First-principles data

ScZr7 in Fm-3m by r2SCAN => EFG tensor eigenvalue V_zz for Sc 0.00 ×10²¹ V/m²
Sr2MnNbO6 in C2/m by r2SCAN+U => EFG tensor eigenvalue V_zz for Sr -4.09 ×10²¹ V/m², η of the EFG at Sr 0.36, magnitude of C_Q(Sr) 30.2 MHz, highest pure quadrupole resonance frequency of strontium 4.98 MHz, EFG tensor eigenvalue V_zz for Mn -3.93 ×10²¹ V/m², η of the EFG at Mn 0.05
cinnabar-type HgSe in P3221 by r2SCAN+rVV10 => EFG tensor eigenvalue V_zz for Se -25.2 ×10²¹ V/m², η of the EFG at Se 0.49
Ag2Ni3(HPO4)(PO4)2 in Ima2 by r2SCAN+U => EFG tensor eigenvalue V_zz for H 2.60 ×10²¹ V/m², η of the EFG at H 0.24, magnitude of C_Q(H) 0.180 MHz, highest pure quadrupole resonance frequency of hydrogen 0.145 MHz
ordered LaTe0.8S0.2 in I4/mmm by r2SCAN+rVV10 => EFG tensor eigenvalue V_zz for S -3.80 ×10²¹ V/m², η of the EFG at S 0.00, magnitude of C_Q(S) 6.38 MHz, highest pure quadrupole resonance frequency of sulfur 3.19 MHz
Sr3Pd2Ag2Ge4 in Immm by r2SCAN => EFG tensor eigenvalue V_zz for Pd 5.16 ×10²¹ V/m², η of the EFG at Pd 0.02, magnitude of C_Q(Pd) 82.3 MHz, highest pure quadrupole resonance frequency of palladium 24.7 MHz, EFG tensor eigenvalue V_zz for Ag 14.6 ×10²¹ V/m², η of the EFG at Ag 0.21
CsAgNiF5 in Imma by r2SCAN+U => EFG tensor eigenvalue V_zz for Ni 0.51 ×10²¹ V/m², η of the EFG at Ni 0.82, magnitude of C_Q(Ni) 2.02 MHz, highest pure quadrupole resonance frequency of nickel 1.12 MHz
CsBeAuS2 in Cmme by r2SCAN+rVV10 => EFG tensor eigenvalue V_zz for Cs 5.19 ×10²¹ V/m², η of the EFG at Cs 0.43, magnitude of C_Q(Cs) 0.431 MHz, highest pure quadrupole resonance frequency of cesium 0.090 MHz, EFG tensor eigenvalue V_zz for Be -0.088 ×10²¹ V/m², η of the EFG at Be 0.58